DFT results

We ran r²SCAN on orthorhombic Cr₂Mn (space group Cmcm, #63) (biaxially strained by -1.6% in the (010) plane) and found that its lowest q = 0 optical phonon frequency ν_opt (minus sign if imaginary) is 151.7 cm^-1. We ran MACE-MPA-0 (machine-learned potential) on monoclinic AuSeO₃ (space group P2₁/m, #11) (remark: doubtful: it relaxed to a cell whose proportions differ from the given one's by over 8%; without LO-TO splitting) and found that its ω_max(Γ) is 706 cm^-1. When monoclinic CdAlGeN₃ (space group P2₁, #4) is calculated with r²SCAN, the reciprocal of the direction-averaged inverse hole effective mass is 1.103 m0 and the Γ-point frequency of the computational cell's topmost phonon branch is 818.7 cm^-1. When In2GaAuO6 (space group P-1) is calculated with MACE-MPA-0 (machine-learned potential), the lowest q = 0 optical phonon frequency ν_opt (minus sign if imaginary) is 61.49 cm^-1. We ran GGA-PBEsol on MnFe3Al6 (space group Amm2) and found that its cell volume per atom is 12.3 A^3/atom. We ran MACE-MPA-0 (machine-learned potential) on rhombohedral ZnZrO₃ (zinc zirconate) (space group R3c, #161) and found that its bulk modulus B is 147 GPa. We ran r²SCAN on monoclinic In₆P₄SbAs (space group Cm, #8) (biaxially strained by -1.5% in the (010) plane) and found that its lowest q = 0 optical phonon frequency ν_opt (minus sign if imaginary) is 33.92 cm^-1. When CuPt-type In₀.₅Al₀.₅P (pressure: 3 GPa) is calculated with PBEsol+D3(BJ), the cell volume per atom is 21.8 A^3/atom. We ran GGA-PBEsol on cubic KVCl₆ (space group F4̄3m, #216) and found that its calculated band gap is 0.71 eV. When tetragonal PrMn₂Ge₂ (space group I4/mmm, #139) is calculated with PBEsol+U, the cell volume per atom is 17.1 A^3/atom. We ran HSE on tetragonal LaAuGa₆ (space group P4/mmm, #123) (biaxially strained by -2% in the (100) plane) and found that its cell volume per atom is 19.4 A^3/atom. We ran GGA-PBEsol on tetragonal NbZn₂Ga (space group P4/mmm, #123) (under uniaxial strain of -2.25% in the [100] direction, other dimensions fixed) and found that its DOS within ~0.2 eV of E_F is 0.210 states/eV per atom, its average v_F is 7.556 10⁵ m/s, its energy relative to the unstrained structure is 6.102 meV per atom and its uniaxial tensile stress (negative in compression) is -5.999 GPa.